Computed values

Si4O5N2 on Si(001), Si dangling bond (backed by three Si, a centre of the Pb family) near the interface, 0.9 Å into the Si from interface 1, total charge 0, reaction: Si-H → bare Si + H in a nearby bond by RPBE + transition-state theory with a kT/h prefactor (remark: one path at one site in one model; the same calculation in HSE06 missed its lab check) => base-10 logarithm of the zero-point-corrected forward rate in s⁻¹ at 125 °C -15.8, base-10 logarithm of the zero-point-corrected forward rate in s⁻¹ at 400 °C -3.8, decadic logarithm of the ZPVE-corrected rate constant of the reverse reaction in s⁻¹ at 125 °C 7.6, decadic logarithm of the ZPVE-corrected rate constant of the reverse reaction in s⁻¹ at 400 °C 10.0
amorphous In-Ga-Zn oxide (In:Ga:Zn = 4:2:3), Ga atom (bonded to 4 O at 1.82 to 1.87 Å), defect-free, quenched sample 5 by LAK on r2SCAN geometries (remark: such values missed their lab check; a learned potential made the glass) => gallium-71 quadrupolar coupling C_Q 13.1 MHz
the gas-phase dissociative ionization e⁻ + SeO2(OH) → SeO2⁺ + OH + 2 e⁻ by PBE0-D3(BJ)//ωB97X-D3(BJ) (remark: not checked against measurements) => thermodynamic threshold energy at 0 K 12.70 eV
a Ga dangling bond (backed by three N) with added F near the interface of SiO2 on the polar faces of GaN, 0.7 Å into the GaN from interface 1, the Ga face, (0001), of GaN against SiO2 by DFT-HSE06 (remark: one site in one model; the site was built around H, so may be tight; a lower structure may be missing; not checked against measurements) => F binding energy at fixed charge state q = 0 (free-atom reference, positive = bound) 5.21 eV, fluorine binding energy referenced to the free atom (Fermi energy at the GaN valence-band maximum, positive if favourable) 2.20 eV, energy cost of removing the bound F as a free atom with EF at mid-gap of GaN 3.81 eV, energy cost of removing the bound F as a free atom with EF at the conduction band edge of GaN 5.21 eV
the reaction CoO(Cp)* → CoO* + (Cp)* on Co(0001) by harmonic transition-state theory on r2SCAN+rVV10//rev-vdW-DF2 (remark: the same calculation in rev-vdW-DF2 missed its lab check on barriers; the saddle has no imaginary mode on a rigid slab; its magnetic state may differ from rev-vdW-DF2's; the barrier may be far too high, as the path may not begin at the reactant's lowest pose) => decadic logarithm of the forward rate coefficient in s⁻¹ at 200 °C 6.2, decadic logarithm of the forward rate coefficient in s⁻¹ at 300 °C 7.4, decadic logarithm of the forward rate coefficient in s⁻¹ at 400 °C 8.2, log10 of the backward rate constant in site⁻¹ s⁻¹ at 300 °C and unit coverages 8.1
amorphous InGaZnO_x (In/Ga/Zn molar ratio 1/1/2), O atom (bonded to 3 In; to 3 In and 1 Zn without the defect; 2.02 Å from the defect) at an O vacancy (charge +2; the missing O was bonded to 2 In and 2 Zn; nearest metals In at 2.0 Å, Zn at 2.4 Å, In at 2.5 Å, Zn at 3.2 Å and Zn at 3.3 Å) by LAK on r2SCAN geometries (remark: such values missed their lab check; a learned potential made the glass; includes a lasting rearrangement of the glass) => ¹⁷O quadrupole coupling constant (C_Q) 5.44 MHz
hydroxylated (010)-oriented β-Ga2O3 surface with 5.8 × 10¹⁴ terminal and 5.8 × 10¹⁴ bridging OH per cm², band of the antisymmetric Ga-O stretch of OH bonded to two Ga (mixed with the skeletal bend at OH bonded to two Ga; Ga-O stretch of OH bonded to Ga; 8 modes per cell), lateral cell size 1.4 nm² by DFT-PBEsol (remark: not checked against measurements; less sure, as it couples to atoms that were held; rough, from few k-points) => IR band intensity per simulation cell (sum over both field directions parallel to the surface) 1400 km/mol
one Ti atom on free-standing pristine monolayer 1H-WS2 by RPBE on r2SCAN+rVV10 geometries (remark: the same calculation in r2SCAN+rVV10 missed its lab check; a lower state that displaces an atom of the sheet isn't counted) => binding strength at the deepest site, measured from the isolated atom (positive if bound) 1.54 eV
4H-SiC [P6_3mc], O_{C}, global-minimum configuration found for each charge state by DFT-r2SCAN (remark: not checked against measurements) => V_rel (q = +1, EF = VBM) 1.4 Å3, relaxation volume of the defect with charge +1, electron chemical potential at the CBM 1.8 Å3, gradient of formation energy against tensile biaxial strain, (001) plane, charge +1, p-type limit (EF at VBM) -112 meV/%, dE_f/dε for uniaxial stress ∥ [100] (ε > 0 in tension, q = +1, EF = E_VBM, min. over orientations) -78 meV/%, max. dE_f/dε over orientations (uniaxial stress ∥ [100], tensile ε > 0, q = +1, EF = E_VBM) 21 meV/%
clean Si(001)-2×1, band of the symmetric Ge-H stretch of GeH3 bonded to Ge (one mode per cell) at the reacting site after the step GeH4(g) → GeH3* + H* (at neighbouring atoms of two dimers in one row (bare Ge and bare Ge)), 2.4 nm² cell by DFT-PBEsol (remark: not checked against measurements; the product may have lower forms; rough, from few k-points) => IR band intensity per simulation cell (sum over both field directions parallel to the surface) 34 km/mol
monoclinic HfO2 [P21/c], vacancy of Hf next to interstitial H, in its lowest form at each charge by DFT-r2SCAN (remark: not checked against measurements) => V_rel (q = -3, EF = VBM) 7.9 Å3, relaxation volume of the defect with charge -3, electron chemical potential at the CBM 5.3 Å3, gradient of formation energy against tensile biaxial strain, (001) plane, charge -3, p-type limit (EF at VBM) -147 meV/%, dE^f/dε under [100] uniaxial tension, charge state -3, EF = EV -157 meV/%
the aqueous cleavage of the Si-H bond of Si(SiH3)(PH2)(OH)-H (a cluster model of silicon with phosphorus) by OH⁻, 3 further explicit waters, etchant at 1 mol/L, associative path by PBE0-D3(BJ)/SMD//B3LYP-D4 (remark: this method missed its lab check) => reactant-complex free energy at 25 °C, referenced to the free reactants -18.8 kJ/mol, free energy of TS1 (Si–O formation with H transfer) relative to the isolated reactants at 25 °C 40.1 kJ/mol, ΔG for forming the first intermediate, an adduct, from the separate reactants at 25 °C 5.0 kJ/mol, G(TS2) − G(separated reactants) for the Si–H bond-breaking step at 25 °C 34.8 kJ/mol, ΔG of the second intermediate vs. separated reactants (bond broken, new group bound to the center, 25 °C) 16.1 kJ/mol, free energy of the third activated complex (H transfer) relative to the sum of the individual reactant free energies at 25 °C 13.6 kJ/mol
gaseous MoClBr3, name: tribromochloromolybdenum by B2GP-PLYP-D3(BJ)//ωB97X-D3(BJ) (remark: not checked against measurements) => first vertical ionization energy 8.23 eV, adiabatic ionization energy 8.21 eV, vertical electron affinity 1.97 eV, adiabatic electron affinity (AEA) 2.67 eV, vertical detachment energy (VDE) of the anion 3.27 eV
amorphous InGaZnO4 surface with OH at an areal density of 6.9 nm⁻², surface Zn atom (bonded to 3 O, and to O of the adsorbate; 3.4 Å below the adsorbate-free surface's top heavy atom) beside the adsorbed product of the step O-Zr(NEtMe)3* + H2O → O-Zr(NEtMe)2(OH)* + HNEtMe (earlier: Zr(NEtMe)4 binds at O-H and loses NEtMe as HNEtMe), surface concentration Γ = 0.86 nm⁻² by r2SCAN on r2SCAN+rVV10 geometries (remark: one small patch, and a learned potential made the glass; the surface is metastable, as it has a lower form; the product may have lower forms) => ground-state QTAIM charge of Zn 1.30 e, Bader atomic charge q(Zn) in the core-hole final state, hole charge counted 1.90 e
4-atom Ti cluster on α-SiO2(101) (cristobalite) with a surface F density of 4.9 nm⁻², lowest-energy non-flat-lying structure by r2SCAN+rVV10 => shortest Ti-Ti distance in the cluster 2.38 Å, closest contact with a surface F atom 2.04 Å, Σm_Hirshfeld over the cluster atoms (spin only) 4.0 Bohr magnetons, cluster–support adhesion energy, E_adh (gas-phase cluster fixed in the adsorbed geometry as reference, positive for binding) 3.04 eV
SiHCH3 adsorbed on Ni(111) by optB88-vdW//rev-vdW-DF2 (remark: the same calculation in rev-vdW-DF2 missed its lab check) => E_f [CH4(g)/SiH4(g)/H2(g) reference] -1.24 eV
decomposition of surface-bound SiHF2 to surface-bound SiHF and fluorine adatom on Mo(321) by rev-vdW-DF2 => F-Si bond length in the transition state (breaking bond) 2.35 Å, modulus of the imaginary harmonic frequency of the transition structure on a rigid slab 161 cm-1, net Bader charge of the adsorbate at the transition state -0.99 e, ΔE_ZPE‡ for the forward reaction -0.04 eV
single Ne atom on a pristine freestanding h-BN monolayer by transition-state theory on rev-vdW-DF2 on r2SCAN+rVV10 geometries (remark: not checked against measurements; bonds of the sheet break open; rough, by a factor of ten or more; no tunnelling) => common logarithm of the passage rate in s⁻¹ through one opening from gas at 1 bar and 25 °C -191.5, common logarithm of the passage rate in s⁻¹ through one opening from gas at 1 bar and 400 °C -81.5
Co2MoB4 [Immm], r2SCAN-relaxed structure, a < b < c by DFT-PBEsol => ballistic-limit conductance per cross-sectional area, current crossing the (001) plane 0.398 ×10¹⁵ S/m², ballistic-limit conductance per cross-sectional area, current crossing the (100) plane 0.522 ×10¹⁵ S/m², ballistic-limit conductance per cross-sectional area, current crossing the (010) plane 0.592 ×10¹⁵ S/m², ballistic-limit conductance per cross-sectional area, current crossing the (110) plane 0.574 ×10¹⁵ S/m², ballistic-limit conductance per cross-sectional area, current crossing the (101) plane 0.519 ×10¹⁵ S/m², ballistic-limit conductance per cross-sectional area, current crossing the (011) plane 0.582 ×10¹⁵ S/m²
reaction Al(CH3)2* + CuI* → Al(CH3)2I* + Cu* on Cu(111) by harmonic transition-state theory on r2SCAN+rVV10//rev-vdW-DF2 (remark: the same calculation in rev-vdW-DF2 missed its lab check on barriers; the saddle is only one stage's, and another may be higher; DFT didn't follow the whole path) => log10 k_fwd (s⁻¹ per site, unit coverages) at 200 °C 10.3, log10 k_fwd (s⁻¹ per site, unit coverages) at 300 °C 10.5, log10 k_fwd (s⁻¹ per site, unit coverages) at 400 °C 10.5, log10 of the backward rate constant in site⁻¹ s⁻¹ at 300 °C and unit coverages 11.2
hydroxylated ZrO2(-111) in the monoclinic phase, with 4.5 bridging OH/nm², bis(ethylcyclopentadienyl)ruthenium adsorbed on a full inhibitor layer of bis(dimethylamino)dimethylsilane (bound by SiMe2(NMe2)2 + H* → SiC4H12N* + C2H7N; 2.3 per nm²), less one molecule per cell,, lateral cell area: 1.33 nm² by ωB97M-V//r2SCAN+rVV10 (remark: not checked against measurements) => adsorption energy for molecular (undissociated) adsorption, negative if favourable -1.34 eV
gaseous Ge(NH2), name: amidogermanium by ωB97X-D3(BJ) => ZPE correction 0.665 eV
the gas-phase reaction MoCl5(NMe3) → MoCl5 + NMe3 by a collision-limit estimate on PBE0-D3(BJ) (remark: not checked against measurements) => upper limit of log10 k∞ (k∞ in s⁻¹) at 200 °C 9.5, upper limit of log10 k∞ (k∞ in s⁻¹) at 300 °C 11.0, upper limit of log10 k∞ (k∞ in s⁻¹) at 400 °C 12.1
N_O + H near the a-Al2O3/bixbyite-In2O3(001) interface, depth into In2O3 (bixbyite) from interface 1: 2.5 Å by HISS (remark: one site in one model; not checked against measurements) => H binding energy at fixed charge state q = 0 (free-atom reference, positive = bound) 4.30 eV, BE w.r.t. free H atom (positive = bound, EF at bixbyite In2O3 CB edge) 3.25 eV